First-principles data

Formula & Symmetry & Case & Functional & Remark & γ_surf [J m⁻²] \\
\hline
K3F2Br & Immm & (010) surface, 13.1 Å film & r²SCAN+SOC & doubtful: it includes the strain energy of another functional's geometry & 0.23 \\
Ti4MoN4 & I4/m & (100) surface, 6.6 Å film & HISS & doubtful: it includes the strain energy of another functional's geometry & 2.60 \\
CaPtGe(10-10) surface & P-62m, No. 189 & 6.1-Å-thick slab & GGA-PBEsol & - & 1.05 \\
Ag3BrI2 & Imm2 & (010) surface, 13.5 Å film & HSE06 hybrid DFT & doubtful: it includes the strain energy of another functional's geometry & 0.14 \\
In2S3(10-10) surface & R-3c, No. 167 & 7.6-Å-thick slab & r²SCAN+D4 & - & 0.45 \\
ScNbO4 & C2/m & (110) surface, 11.1 Å film & r2SCAN meta-GGA & - & 0.78 \\
AcBr2I(110) surface & Cmcm, No. 63 & 8.9-Å-thick slab & r²SCAN+SOC & doubtful: it includes the strain energy of another functional's geometry & 0.35 \\
FeCo6Ni5(001) surface & Immm, No. 71 & 10.3-Å-thick slab & MEAM (force field) & - & 2.00 \\
Ag2HgSnS3Te(010) surface & Cm, No. 8 & 8.2-Å-thick slab & HISS & doubtful: it includes the strain energy of another functional's geometry & 0.26 \\
K2LaReN4(100) surface & I-4, No. 82 & 15.2-Å-thick slab & HSE06 hybrid DFT & - & 0.31 \\
Ta8Rh & I4/mmm & (110) surface, 13.6 Å film & PET-OMat-S (machine-learned potential) & - & 2.56 \\
PbSn2Se2Te(11-20) surface & P3m1, No. 156 & 8.6-Å-thick slab & rev-vdW-DF2 & doubtful: it includes the strain energy of another functional's geometry & 0.41 \\